Q: What does SevenNet-l3i5 (machine-learned potential) give for InAlO3 (R3c) (+4.5% biaxial strain in the (0001) plane)?
A: The energy relative to the unstrained cell is 52.99 meV/atom and the mean in-plane stress, positive in tension is 16.81 GPa.

Q: What does SevenNet-l3i5 (machine-learned potential) give for SnGaNi6 (P-6m2) (+3.6% biaxial strain in the (0001) plane)?
A: The energy relative to the unstrained cell is 22.90 meV/atom and the mean in-plane stress, positive in tension is 7.539 GPa.

Q: What does DFT (PBEsol) give for alpha-quartz SiO2 (P3221) (+3.6% biaxial strain in the (0001) plane)?
A: The energy relative to the unstrained cell is 6.047 meV/atom and the mean in-plane stress, positive in tension is 2.360 GPa.

Q: What does PET-MAD-S 1.6 (machine-learned potential) give for Al3GaInAs5 (R3m) (+0.75% biaxial strain in the (0001) plane)?
A: The energy relative to the unstrained cell is 1.128 meV/atom and the mean in-plane stress, positive in tension is 1.019 GPa.

Q: What does MACE-MPA-0 (machine-learned potential) give for a two-dimensional crystal of Sn4ZrHfS12 (+4% uniaxial strain along a shortest lattice vector, other dimensions held)?
A: The energy relative to the unstrained cell is 13.07 meV/atom and the uniaxial stress, positive in tension is 2.483 N/m.

Q: What does PET-OMat-S (machine-learned potential) give for CrN (I4/mmm) (+1.2% shear strain between [100] and [001])?
A: The energy relative to the unstrained cell is 0.389 meV/atom and the shear stress is 1.247 GPa.

Q: What does MACE-MPA-0 (machine-learned potential) give for IrPtNi2Si4 (Pm) (+1% uniaxial strain along [001], other dimensions held)?
A: The energy relative to the unstrained cell is 1.009 meV/atom and the uniaxial stress, positive in tension is 2.373 GPa.

Q: What does PET-OMAD-S (machine-learned potential) give for niobium dioxide (NbO2) (C2/m) (-3% uniaxial strain along [001]) (remark: doubtful: it relaxed to a cell whose proportions differ from the given one's by over 8%)?
A: The energy relative to the unstrained cell is -1.003 meV/atom and the uniaxial stress, positive in tension is -4.375 GPa.